Simulation summary

ωB97X-D3(BJ) gives gaseous InCl3(OH2)⁺ (doublet, cation of: aquatrichloroindium) a zero-point energy of 0.758 eV, a lowest harmonic wavenumber of 51 cm-1 and a highest harmonic wavenumber of 3868 cm-1.
ωB97X-D3(BJ) predicts that gaseous GaCl(NH2)⁻ (singlet, anion of: amidochlorogallium) has a zero-point energy of 0.668 eV, a lowest harmonic wavenumber of 72 cm-1 and a highest harmonic wavenumber of 3668 cm-1.
ωB97X-D3(BJ) gives gaseous AsO2Cl⁺ (doublet, cation of: chlorodioxoarsenic) a zero-point energy of 0.188 eV.
ωB97X-D3(BJ) predicts that gaseous SiF3I (name: trifluoroiodosilane) has a zero-point energy of 0.284 eV, a lowest harmonic wavenumber of 178 cm-1 and a highest harmonic wavenumber of 994 cm-1.
ωB97X-D3(BJ) predicts that gaseous RuI(CO)⁻ (triplet, anion of: carbonyliodoruthenium) has a zero-point energy of 0.224 eV, a lowest harmonic wavenumber of 51 cm-1 and a highest harmonic wavenumber of 1926 cm-1.
ωB97X-D3(BJ) predicts that gaseous Al(OEt)3 (name: triethoxoaluminium) has a zero-point energy of 5.817 eV.
ωB97X-D3(BJ) predicts that gaseous ZnEtF (name: ethylfluorozinc) has a zero-point energy of 1.826 eV.
ωB97X-D3(BJ) gives gaseous BiMe2⁺ (singlet, cation of: dimethylbismuth) a zero-point energy of 1.941 eV.